{"formula": "Na2ZnP2O7", "sg": "P42/mnm", "xc": "r2SCAN", "remark": "has imaginary modes", "electronic part of the relative permittivity (εel)": 2.40, "refractive index": 1.55, "optical birefringence": 0.072, "R (below Eg)": 0.047, "high-frequency polarizability α∞ [Å³ per formula unit]": 11.6, "highest polar LO phonon frequency [cm-1]": 1235}
{"formula": "Cs3Sc2Cl9", "sg": "R-3c", "case": "for T = 300 K", "xc": "r2SCAN+rVV10", "cubic anharmonicity of the forces at classical thermal amplitudes as a percentage of the harmonic term": 23, "percent of heat-carrying phonon scattering due to four-phonon processes": 15, "coherence contribution to lattice thermal conductivity in percent": 22}